formula	system	theory	remark	result
amorphous SiO₂ with 4.1 OH/nm²	reaction O-SiH2(NEt2)* → O-SiH2(NHEt)* + CH2=CH2 (alkene elimination; following O-H* + SiH2(NEt2)2 → O-SiH2(NEt2)* + HNEt2; the grafted Si is bonded to one O of the surface), 1.45 nm² slab cell	r2SCAN+rVV10	one patch of a glass that a learned potential made	Bader charge of reacting O (TS) -1.49 e; Bader charge of reacting N (TS) -1.45 e
amorphous Al₂O₃ with 7.2 OH/nm²	reaction O-[C3H9Si]* + Hf(NMe2)4 → O-Hf(NMe2)3* + [C3H9Si]NMe2 (Hf(NMe2)4 = tetrakis(dimethylamido)hafnium) at a full inhibitor layer of (dimethylamino)trimethylsilane (bound by SiMe3(NMe2) + H* → SiC3H9* + C2H7N; 2.7 per nm²), less one molecule per cell,, lateral cell area: 1.11 nm²	r2SCAN+rVV10	one patch of a glass that a learned potential made; the slab has a lower form	q_Bader of the reacting O atom at the transition state -1.57 e; q_Bader of the reacting Si atom at the transition state 2.98 e; q_Bader of the reacting Hf atom at the transition state 2.48 e; q_Bader of the reacting N atom at the transition state -1.41 e